[r²SCAN+rVV10] clean p(2×2)-reconstructed Si0.5Ge0.5(100) surface with asymmetric dimers, surface Si atom (bonded to 2 Si and Ge, and to O of the adsorbate; 0.7 Å below the adsorbate-free surface's top heavy atom) beside intact adsorbed HCOOH, coverage = 0.82/nm2 (remark: one random arrangement of the alloy): shortest Si–Si bond length = 2.35 Å, maximum bond distance r_max(Si–Si) = 2.36 Å, internuclear distance of the silicon-germanium bond = 2.49 Å, distance from surface Si to the bonded O atom of the adsorbate = 1.83 Å
[r²SCAN+rVV10] Si(100)-(2×1) with the dangling bond of every dimer atom saturated by one H, surface Si atom (bonded to 3 Si, and to Ni of the adsorbate; level with the adsorbate-free surface's top heavy atom) beside the adsorbed product of the step Si-H* + Ni(iPr-amd)2 → Si-Ni(iPr-amd)* + HiPr-amd (iPr-amd = N,N'-diisopropylacetamidinato), coverage = 0.85/nm2 (remark: the product may have lower forms): shortest Si–Si bond length = 2.32 Å, maximum bond distance r_max(Si–Si) = 2.35 Å, distance from surface Si to the bonded Ni atom of the adsorbate = 2.25 Å